Simulation summary

* HfSiO4/crystalline V3Zr interface, with 2 interfacial O atoms per nm²: r²SCAN with HSE06 band edges (remark: a learned potential made the glass; doubtful) hole barrier 4.632 eV
* ZrO2/TiSi3 interface: r²SCAN with HSE06 band edges (remark: a learned potential made the glass; doubtful) hole barrier 3.884 eV
* monolayer BiOI on TiN(100): r²SCAN+rVV10 with HSE06 band edges (remark: this method failed a lab check: a barrier's change between two contacts, against spectra) hole barrier 2.844 eV
* GaScO3/4H-SiC heterojunction: r²SCAN with hybrid band edges (remark: a learned potential made the glass) hole barrier 2.142 eV
* Al2O3/crystalline AgNb interface, with 4.5 interfacial O atoms per nm²: r²SCAN with HSE06 band edges (remark: a learned potential made the glass; doubtful) hole barrier 4.196 eV
* Ge0.7Al0.3O1.85/4H-SiC heterojunction: r²SCAN with hybrid band edges (remark: a learned potential made the glass) hole barrier 3.627 eV
* amorphous Nb0.8Ge0.2O2.4 on 4H-SiC: r²SCAN with hybrid band edges (remark: a learned potential made the glass) hole barrier 2.569 eV
* amorphous Zr0.6Hf0.4O1.22N0.52 on 4H-SiC: r²SCAN with hybrid band edges (remark: a learned potential made the glass) hole barrier 0.978 eV